Simulation summary

When α-Al3Y is calculated with r²SCAN+SOC + Boltzmann transport (remark: the same calculation in r2SCAN missed its lab check), the electron-phonon resistivity at 373 K along [100] is 30.1 uOhm cm, the ρ_c(373 K), phonon-limited is 12.2 uOhm cm and the ρ_ph,avg at 373 K (average over directions) is 20.2 uOhm cm. When a vacancy on the silicon sublattice in sinoite (N2OSi2) (net spin 1 μB at charge +1 and 0 μB at charge 0) is calculated with HISS (remark: such barriers missed their lab check, and real ones can be far lower), the classical hole capture barrier at charge 0 from the configuration coordinate diagram is 0.09 eV and the ΔE_b for h⁺ capture (Marcus), initial charge state 0 is 0.06 eV.